## HfN (hafnium nitride) (Fm-3m, No. 225), H trapped at a vacancy of Hf, hydrogen with 1 N in its first coordination shell
DFT (r2SCAN) results
remark: not checked against measurements
interstitial H–vacancy binding energy without zero-point correction (positive = attractive): 0.23 eV
Eb of interstitial H to the vacancy (with ZPE, Eb > 0 for attraction): 0.22 eV

## ZrSi2 (zirconium disilicide) (Cmcm, No. 63), H trapped at a vacancy of Zr, H with 1 Si and 1 Zr neighbors
PBEsol on rescaled r2SCAN geometries results
remark: not checked against measurements; it has a very soft mode at the vacancy, so its vibrations are rough
trapping energy of interstitial hydrogen at the vacancy (positive if trapping is favourable, including r2SCAN zero-point energy): 0.45 eV